At the HSE06 on r²SCAN geometries level, a Zn atom (bonded to 4 O at 1.90 to 2.04 Å) (the lower in coupling of 2 such) in amorphous oxide with a metal composition of In:Ga:Zn = 5:1:6 (defect-free, melt-quenched sample 4) (remark: such values missed their lab check; a learned potential made the glass) shows a ⁶⁷Zn NMR quadrupolar coupling parameter C_Q of -21.8 MHz.

According to harmonic transition-state theory on rev-vdW-DF2, SiHCH₂CHCH₂_ads → SiCH₂CHCH₂_ads + H_ads on silicon-terminated NiSi₂(111) (remark: this method missed its lab check on barriers) has a log₁₀ of the forward rate constant k_f (s⁻¹) at 200 °C of 5.7, a log₁₀ of the forward rate constant k_f (s⁻¹) at 300 °C of 7.0, a log₁₀ of the forward rate constant k_f (s⁻¹) at 400 °C of 7.9 and a log10 of the reverse rate coefficient in s⁻¹ per surface site at 300 °C, for unit coverages of the reacting species of 8.2.

At the scalar-relativistic r²SCAN level, a two-atom system of uncharged H and Se in free space (spin-polarized (unrestricted), lowest state found) shows a net number of unpaired spins at a separation of 0.05 Å of 1, a net number of unpaired spins at a separation of 0.07 Å of 1, a net number of unpaired spins at a separation of 0.1 Å of 1, a net number of unpaired spins at a separation of 0.125 Å of 1, a net number of unpaired spins at a separation of 0.15 Å of 1 and a net number of unpaired spins at a separation of 0.2 Å of 1.

According to r²SCAN with HSE06 band edges, a Co interstitial (Coᵢ) in 4H-SiC (remark: a lower state may be missing; less sure for a partly filled d or f shell; a charge may not be stable; the host's gap may be too narrow) has an E(+/0) - E_VBM of 1.68 eV, an E_CBM - E(+/0) of 1.46 eV, an E(0/−) - E_VBM of 1.83 eV and an E_CBM - E(0/−) of 1.31 eV.

At the HSE06 level, interstitial K in alpha-Al2O3 [R-3c] (with the pure elements as reservoirs) (remark: a lower state may be missing; not checked against measurements) shows a formation energy for E_F in the middle of the band gap of 9.72 eV, a favoured charge state with the Fermi energy at the middle of the band gap of 1 e, a formation energy in the +1 charge state with the Fermi level at the valence band maximum of 5.66 eV and a formation energy in the 0 charge state with the Fermi level at the valence band maximum of 13.01 eV.

At the r²SCAN ΔSCF on r²SCAN+rVV10 geometries level, an O atom (bonded to Ru, and to Hf of the surface) of intact adsorbed RuO4 on fluorinated (1̄11) surface of monoclinic HfO₂ with 18.3 F atoms per nm² (adsorbed at an areal density of 0.76/nm²) (remark: its lab check passed, but had no case like this; the surface is metastable, as it has a lower form; a bond of the surface opens) shows an initial-state part of BE(O 1s) − BE(substrate O 1s) of 1.41 eV.

At the LAK on r²SCAN geometries level, a Zn atom (bonded to 4 O; 2.12 Å from the defect) at an O vacancy (charge +2; the missing O was bonded to 1 Ga and 2 Zn; nearest metals Ga at 1.8 Å, Zn at 2.1 Å, Zn at 2.2 Å, Ga at 3.2 Å and Zn at 3.5 Å) in amorphous Ga-Zn oxide (Ga:Zn = 1:1) (remark: such values missed their lab check; a learned potential made the glass; the sign means little, as η is near 1) shows a ⁶⁷Zn NMR quadrupolar coupling parameter C_Q of -19.4 MHz.

At the optB88-vdW//rev-vdW-DF2 level, SiI₂OC(CH₃)(CHC(CH₃)(O))* → acac* + SiI₂* on the Si-terminated IrSi(011) surface (b < a < c) (acac: acetylacetonate) (remark: not checked against measurements) shows a reaction energy with each species adsorbed separately of 0.26 eV.

According to ωB97M-V/SMD//B3LYP-D4, the wet-etch step in which aqueous HF₂⁻ cleaves the SiC or SiCO model cluster Si(OH)₃-C(SiH₃)₃ at the Si-C bond (3 additional explicit H₂O, etchant at 1 mol L⁻¹, associative reaction path) (remark: this method missed its lab check) has an electronic energy of the reactant complex relative to the isolated reactants of -61.6 kJ/mol, an electronic energy of the Si–F bond-forming first transition state with respect to the separated reactants of -10.3 kJ/mol, a ΔE_elec of the first intermediate (adduct) vs. separated reactants of -38.2 kJ/mol, an electronic energy of TS2 (Si-C bond cleavage) relative to the separated reactants of 19.2 kJ/mol, an electronic energy of the second intermediate (bond cleaved, new group on the central atom) relative to the separated reactants of 8.1 kJ/mol and a ΔE_el for separated reactants → TS3 (3 H transferred) of 17.7 kJ/mol.

According to r2SCAN, F on O's site next to Ge on Si's site in α-quartz SiO2 [P3221] (charge +1) (remark: such values missed their lab check) has an initial-state O 1s core-level binding-energy shift relative to the perfect crystal (single atom 3.4 Å from the defect center, lower value of the 2 inequivalent sites at that distance) of 0.75 eV, an initial-state O 1s core-level binding energy shift relative to the pristine crystal for an atom 3.4 Å from the defect center (higher value of 2 inequivalent site types at that distance) of 0.88 eV, an initial-state chemical shift of the Si 2p binding energy with respect to the defect-free host, averaged over 2 atoms located 3.5 Å from the center of the defect of 0.94 eV, an initial-state O 1s core-level binding energy shift relative to the pristine crystal for an atom 3.5 Å from the defect center of 1.26 eV, an initial-state O 1s core-level binding energy shift relative to the pristine crystal for an atom 3.8 Å from the defect center of 0.72 eV and an initial-state O 1s core-level binding energy shift relative to the pristine crystal for an atom 4.2 Å from the defect center of 0.86 eV.

According to PBE0-D3(BJ)//ωB97X-D3(BJ), the gas-phase dissociative ionization e⁻ + Al(SiMe3)Cl2 → AlCl2 + SiMe3⁺ + 2 e⁻ (remark: not checked against measurements) has a thermochemical onset at 0 K of 9.23 eV.

At the HSE06 on r²SCAN+rVV10 geometries level, monoclinic (P21/c) ZrO2 with Ti on 6.25% of the cation sites (clamped to the polar phase's (111) plane at 0% biaxial strain, in its own lowest orientation, one quasi-random Zr30Ti2O64 cell) (remark: not checked against measurements; the monoclinic phase is strongly distorted) shows a calculated band gap E_g (counting any defect levels) of 5.1 eV.

At the harmonic transition-state theory on RPBE//rev-vdW-DF2 level, Al(CH₃CH(CH₂)CH₃)3F* + TiF₃* → Al(CH₃CH(CH₂)CH₃)2F* + Ti(CH₃CH(CH₂)CH₃)F₃* on the Al-terminated Al₃Ti(110) surface (remark: the barrier may be too low, as DFT didn't follow the whole path) shows a log10 of the forward rate constant in s⁻¹ at 200 °C, per site at unit coverages of 6.8, a log10 of the forward rate constant in s⁻¹ at 300 °C, per site at unit coverages of 7.8, a log10 of the forward rate constant in s⁻¹ at 400 °C, per site at unit coverages of 8.5 and a log10 of the reverse rate coefficient in s⁻¹ per surface site at 300 °C, for unit coverages of the reacting species of 3.8.

According to RPBE//rev-vdW-DF2, AlH adsorbed on Al/Rh-terminated RhAl(110) (remark: the same calculation in rev-vdW-DF2 missed its lab check) has a formation energy relative to Al(s) and H₂(g) of -0.85 eV.

At the HSE06-D3//r²SCAN+rVV10 level, Si2Cl6 adsorbed on bare β-Ga2O3(010) (coverage 0.73 per nm², intact) (remark: not checked against measurements; partly dissociated, with a bond stretched by over 18%; the surface is metastable, as it has a lower form; at best metastable, as a reacted form is lower in r2SCAN+rVV10) shows an adsorption energy (negative if bound) of -3.25 eV.

At the r2SCAN level, O at the Σ11 (113)[11̄0] symmetric tilt grain boundary in fcc Ir (1.17 solute atoms/nm²) (remark: this method missed its lab check) shows a segregation energy at the most favorable segregation site, referenced to the lowest-energy bulk Ir site (negative means segregation is favorable) of -0.61 eV.

According to ωB97M-V//ωB97X-D3(BJ), gaseous CF2=CH (name: 2,2-difluorovinyl radical) has an energy change of the anion on relaxation from the neutral geometry of -0.64 eV.

At the PBE0-D3(BJ)//ωB97X-D3(BJ) level, the gas-phase dissociation iPrCp → C8H10 (SMILES CC(C)C1=CC=C[C]1) + H (parent molecule: isopropylcyclopentadienyl radical) (remark: not checked against measurements) shows a bond dissociation energy (BDE) at 0 K of 4.73 eV.

According to r²SCAN-D4//ωB97X-D3(BJ), the reaction InHCl₂(g) → InHCl(g) + Cl(g) (remark: not checked against measurements) has a bond dissociation energy (BDE) at 0 K of 3.86 eV.

At the HSE06 level, interstitial H next to interstitial H in BN [F-43m] (in its lowest form at each charge) (remark: the pair may not be bound; not checked against measurements) shows a Fermi level above E_V at which the stable charge state changes between +2 and 0, for a hydrostatic volume change of -1.5% of 1.935 eV, a Fermi level above E_V at which the stable charge state changes between +2 and 0, for a hydrostatic volume change of +1.5% of 1.959 eV, a (+2/0) transition level above the valence band maximum under -2% biaxial (001) in-plane strain, for the lowest-energy orientation of 1.834 eV, a (+2/0) transition level above the valence band maximum under +2% biaxial (001) in-plane strain, for the lowest-energy orientation of 1.811 eV, a (+2/0) charge transition level above the VBM at -1% strain under uniaxial stress along [110], most favorable defect orientation of 1.902 eV and a (+2/0) charge transition level above the VBM at +1% strain under uniaxial stress along [110], most favorable defect orientation of 1.911 eV.

At the harmonic transition-state theory on r²SCAN+rVV10//rev-vdW-DF2 level, the surface reaction SiH₃CH₃_ads → CH₃_ads + SiH₃_ads at the Si/Ti-terminated (0001) surface of Ti₅Si₃ (remark: the same calculation in rev-vdW-DF2 missed its lab check on barriers; run without spin, with rev-vdW-DF2's change with spin added; the program warned about an electronic state; it probably has a faster way to split) shows a log₁₀ of the forward rate constant k_f (s⁻¹) at 200 °C of 0.0, a log₁₀ of the forward rate constant k_f (s⁻¹) at 300 °C of 2.3, a log₁₀ of the forward rate constant k_f (s⁻¹) at 400 °C of 4.0, a log10 of the reverse rate coefficient in s⁻¹ per surface site at 300 °C, for unit coverages of the reacting species of -2.7 and a log10 of the reaction probability per incident gas molecule at 300 °C of 0.0.

According to HSE06, a Ta-for-Al substitution (TaAl) in aluminum nitride AlN (global-minimum configuration found for each charge state) (remark: not checked against measurements) has a Fermi level above E_V at which the stable charge state changes between +1 and 0, for a hydrostatic volume change of -1.5% of 4.037 eV, a Fermi level above E_V at which the stable charge state changes between +1 and 0, for a hydrostatic volume change of +1.5% of 4.007 eV, a defect level E(+1/0) − E_v, (001) biaxial strain of -2% of 4.266 eV, a defect level E(+1/0) − E_v, (001) biaxial strain of +2% of 3.793 eV, a (+1/0) charge transition level above the VBM at -1% strain under uniaxial stress along [100], most favorable defect orientation of 4.084 eV and a (+1/0) charge transition level above the VBM at +1% strain under uniaxial stress along [100], most favorable defect orientation of 3.996 eV.

At the PBEsol at r²SCAN's lattice level, the vacancy-H pair (Va(Se)–Hᵢ) in zinc selenide ZnSe (+1 charge state, C_2v configuration) shows a ⟨d(H–Zn)⟩ (defect H, 2 neighbors, 64-site cell, 1 k-point) of 1.781 Å.

According to rev-vdW-DF2 on r²SCAN+rVV10 geometries, one Ar atom in a-C:H network whose H atomic fraction is 36% (represented by C₉₆H₅₄) (energetically preferred site in one glass model, centered 2.8 Å from the nearest atom of the unperturbed network, closest approach Ar–H at 2.80 Å) (remark: not checked against measurements; the glass is a bond-switching model) has an insertion energy (from the gas phase, negative when bound) of -0.27 eV.